GaN, uniaxial [1-100] strain of +1.2%
functional: GGA-PBEsol
minimum optical phonon frequency ω_min at the Γ point (imaginary modes negative): 137.7 cm^-1
lattice thermal conductivity at room temperature, averaged over x, y and z: 207.5 W/(m K)
phonon thermal conductivity perpendicular to the c-axis at room temperature: 207.9 W/(m K)
phonon thermal conductivity along the c-axis at room temperature: 206.5 W/(m K)
directionally averaged lattice thermal conductivity at room temperature without isotope scattering: 280.6 W/(m K)
measured: GaN (P63mc): thermal conductivity = 2 W/(cm K) (single crystal, 1e+18 carriers per cm³, along c, 298 K, n-type, laser flash); unstrained GaN (wurtzite, P63mc): thermal conductivity = 2.3 W/(cm K) (298 K), thermal conductivity = 215 W/(m K) (in the basal plane, low defect density, natural isotopes)

In5N2P2As [No. 160]
functional: DFT-LDA
density of states N(E) averaged over approximately EF ± 0.2 eV: 0.078 states/eV per atom

Y2Mn2Ga [No. 65]
functional: HSE
Debye temperature from elastic wave velocities: 273.2 K

TiGeTe [No. 129], fixed HfGeTe cell
functional: PBEsol+SOC
theoretical electronic band gap: 0.00 eV

ReNi8 [No. 139]
functional: AM05
density of states N(E) averaged over approximately EF ± 0.2 eV: 1.250 states/eV per atom

LaLu2Ga2 [I4/mmm]
functional: HSE
remark: without LO-TO splitting
highest phonon wavenumber at q = 0 (without LO–TO splitting): 215 cm^-1

K2TlTaSe4 [I-42m]
functional: r²SCAN
minimum optical phonon frequency ω_min at the Γ point (imaginary modes negative): 37.71 cm^-1
average ε∞: 4.901
isotropically averaged refractive index n(λ → ∞): 2.214
birefringence (ne − no): 0.349

La2Pt2Mg [Immm]
functional: HSE
cell volume per atom: 23.9 Å3/atom